Calculated properties

crystal; symmetry; system; theory; result
Cu2Nd2SrO6; I4/mmm, no. 139; -; r²SCAN; "crystallographic density Dx 6.99 g/cm^3; signed distance to the hull of all other phases (positive above) 26 meV per atom"
ScS2; C2/m, no. 12; -; r2SCAN+rVV10; "crystallographic density Dx 2.89 g/cm^3; cohesion energy 5.23 eV/atom"
Pt4FeTm; F-43m, no. 216; -; r²SCAN; "crystallographic density Dx 16.10 g/cm^3; signed distance to the hull of all other phases (positive above) 291 meV per atom"
Re3WN; P6_3mc, no. 186; -; r²SCAN; "crystallographic density Dx 19.41 g/cm^3; signed distance to the hull of all other phases (positive above) 77 meV per atom; cohesion energy 7.19 eV/atom; density of states at the Fermi energy 0.57 per eV per atom"
MnFr4Cl6; R-3c, no. 167; -; r2SCAN+U+rVV10; "crystallographic density Dx 4.82 g/cm^3; signed distance to the hull of all other phases (positive above) 26 meV per atom"
Ag2InAlO4; C2/c; -; r²SCAN; "crystallographic density Dx 6.87 g/cm^3; signed distance to the hull of all other phases (positive above) 36 meV per atom; cohesion energy 4.56 eV/atom"
elpasolite EuKCs2F6; -; -; r2SCAN+rVV10; "crystallographic density Dx 4.49 g/cm^3; signed distance to the hull of all other phases (positive above) -3 meV per atom; cohesion energy 4.44 eV/atom"
CoSrSb2S5; I4/mcm, no. 140; -; r²SCAN; "crystallographic density Dx 4.34 g/cm^3; signed distance to the hull of all other phases (positive above) 175 meV per atom; cohesion energy 3.62 eV/atom"
LiBaAs; P-6m2; -; r2SCAN+rVV10; "crystallographic density Dx 4.53 g/cm^3; signed distance to the hull of all other phases (positive above) 44 meV per atom; cohesion energy 3.45 eV/atom"
Mn2CoBiO6; Pbcm, no. 57; -; r2SCAN+U+rVV10; "crystallographic density Dx 7.37 g/cm^3; signed distance to the hull of all other phases (positive above) 63 meV per atom"
BeMgPN3; Cc, no. 9; -; r²SCAN; "crystallographic density Dx 3.21 g/cm^3; signed distance to the hull of all other phases (positive above) 16 meV per atom; cohesion energy 5.01 eV/atom"
MoTaC; P4/nmm, no. 129; no spin; r²SCAN; "crystallographic density Dx 12.44 g/cm^3; cohesion energy 7.53 eV/atom; density of states at the Fermi energy 0.558 per eV per atom"
ScPt2CuO6; Cm, no. 8; -; r²SCAN; "crystallographic density Dx 8.85 g/cm^3; signed distance to the hull of all other phases (positive above) 28 meV per atom; cohesion energy 5.10 eV/atom; density of states at the Fermi energy 0.14 per eV per atom"
RuGaO4; Pnc2, no. 30; -; r²SCAN; "crystallographic density Dx 6.40 g/cm^3; signed distance to the hull of all other phases (positive above) 9 meV per atom; cohesion energy 4.88 eV/atom"
RuIrO5; C2221; -; r2SCAN+U+rVV10; "crystallographic density Dx 8.44 g/cm^3; signed distance to the hull of all other phases (positive above) 97 meV per atom; density of states at the Fermi energy 0.45 per eV per atom"
NiCoIr2O6; P21/m; -; r2SCAN+U; "crystallographic density Dx 9.22 g/cm^3; signed distance to the hull of all other phases (positive above) 158 meV per atom"
TiGeMoO6; P4_2nm, no. 102; -; r2SCAN+U; "crystallographic density Dx 5.53 g/cm^3; signed distance to the hull of all other phases (positive above) 31 meV per atom"
Au3MoP2; Cm, no. 8; -; r2SCAN+rVV10; "crystallographic density Dx 12.83 g/cm^3; signed distance to the hull of all other phases (positive above) 41 meV per atom; cohesion energy 4.34 eV/atom; density of states at the Fermi energy 0.24 per eV per atom"
Al3C2N; P21/m; -; r²SCAN; "crystallographic density Dx 2.96 g/cm^3; signed distance to the hull of all other phases (positive above) 84 meV per atom; cohesion energy 5.72 eV/atom"
In2BaSe4; Cccm, no. 66; -; r²SCAN; "crystallographic density Dx 5.04 g/cm^3; cohesion energy 3.68 eV/atom"
copper(II) tantalate; P2_1/c, no. 14; -; r²SCAN; "crystallographic density Dx 8.43 g/cm^3; signed distance to the hull of all other phases (positive above) 27 meV per atom; cohesion energy 6.64 eV/atom"
calcium magnesium oxide; P4/mmm, no. 123; -; r²SCAN; "crystallographic density Dx 3.24 g/cm^3; signed distance to the hull of all other phases (positive above) 370 meV per atom; cohesion energy 5.09 eV/atom"
BeB2C2; P-3m1; -; r²SCAN; "crystallographic density Dx 2.30 g/cm^3; signed distance to the hull of all other phases (positive above) 202 meV per atom; cohesion energy 6.24 eV/atom"
Sn2PO4; C2, no. 5; -; r2SCAN+rVV10; "crystallographic density Dx 4.58 g/cm^3; signed distance to the hull of all other phases (positive above) 115 meV per atom; cohesion energy 4.89 eV/atom"